{"formula": "Zr4RuRh", "sg": "P4/mmm", "case": "neutral Zr-on-Rh antisite, 24-atom cell, from the pure elements", "xc": "AM05", "remark": "doubtful: it includes the strain energy of another functional's geometry", "formation energy E_f [eV]": 2.18}
{"formula": "Zr₂V₃Ir intermetallic", "sg": "P6₃/mmc, #194", "case": "neutral vanadium antisite on the Ir site, vs. pure elements, 36 atoms/cell", "xc": "r2SCAN+D3(BJ)", "formation energy E_f [eV]": 2.78}
{"formula": "In₅AsSb₄", "sg": "Cm, #8", "case": "neutral H at an interstitial site, vs. pure elements, 30 atoms/cell", "xc": "r2SCAN+D3(BJ)-ATM+SOC", "remark": "doubtful: it includes the strain energy of another functional's geometry", "formation energy E_f [eV]": 1.07}
{"formula": "Ge₃Si₂", "sg": "Imm2, #44", "case": "neutral Ge self-interstitial, 30-atom host supercell, Ge-rich regime", "xc": "rev-vdW-DF2", "remark": "doubtful: it includes the strain energy of another functional's geometry", "formation energy E_f [eV]": 3.88}
{"formula": "Mg₂SeTe", "sg": "R3m, #160", "case": "neutral Se self-interstitial, vs. pure elements, 52 atoms/cell", "xc": "PET-OMAD-S (machine-learned potential)", "formation energy E_f [eV]": 0.78}
{"formula": "Hf4Zr3C7", "sg": "R-3m", "case": "neutral Zr vacancy (site 2 of 2), 42-atom cell, from the pure elements", "xc": "PBEsol", "formation energy E_f [eV]": 9.71}
{"formula": "CdHg₆Te₇ (cadmium mercury telluride)", "sg": "P1, #1", "case": "neutral Hg self-interstitial, vs. pure elements, 28 atoms/cell", "xc": "mBEEF", "remark": "doubtful: it includes the strain energy of another functional's geometry", "formation energy E_f [eV]": 1.69}
{"formula": "Pd5Au2Ag", "sg": "Pbam", "case": "neutral Pd vacancy (site 3 of 3), 32-atom cell, from the pure elements", "xc": "optB88-vdW", "remark": "doubtful: it includes the strain energy of another functional's geometry", "formation energy E_f [eV]": 0.96}
{"formula": "LaScZn₂ intermetallic", "sg": "P4/mmm, #123", "case": "neutral O at an interstitial site, vs. pure elements, 32 atoms/cell", "xc": "HSE06", "remark": "doubtful: it includes the strain energy of another functional's geometry", "formation energy E_f [eV]": -4.35}
{"formula": "LaRhSb₂ (lanthanum rhodium antimonide)", "sg": "C2/m, #12", "case": "neutral vacant La site, vs. pure elements, 32 atoms/cell", "xc": "TM", "remark": "doubtful: it includes the strain energy of another functional's geometry", "formation energy E_f [eV]": 4.23}
{"formula": "Sn2O3", "sg": "C2/m", "case": "neutral Sn vacancy (3-fold site), 30-atom cell, O-rich", "xc": "MACE-MPA-0+D3(BJ) (machine-learned potential)", "formation energy E_f [eV]": -1.77}
{"formula": "Hf₄Zr₃C₂N₅", "sg": "P1, #1", "case": "neutral vacant Zr site (site 1 of 3), vs. pure elements, 42 atoms/cell", "xc": "r2SCAN", "remark": "doubtful", "formation energy E_f [eV]": 2.58}
{"formula": "Co2AgCu", "sg": "I4/mmm", "case": "neutral Co vacancy, 36-atom cell, from the pure elements", "xc": "MACE-MPA-0 (machine-learned potential)", "formation energy E_f [eV]": 0.46}
{"formula": "Ta₃Mo₅ intermetallic", "sg": "R3m, #160", "case": "neutral vacant Ta site (next to 4 Mo and 4 Ta), 32-atom host supercell, Ta-rich regime", "xc": "r2SCAN", "formation energy E_f [eV]": 3.51}
{"formula": "Ti2NbCo3", "sg": "Imma", "case": "neutral Co-on-Ti antisite (12-fold site), 24-atom cell, from the pure elements", "xc": "r2SCAN", "formation energy E_f [eV]": 0.13}
{"formula": "BaTeSe₂", "sg": "C2/c, #15", "case": "neutral Te antisite on the Se site, vs. pure elements, 32 atoms/cell", "xc": "PBEsol", "formation energy E_f [eV]": 0.38}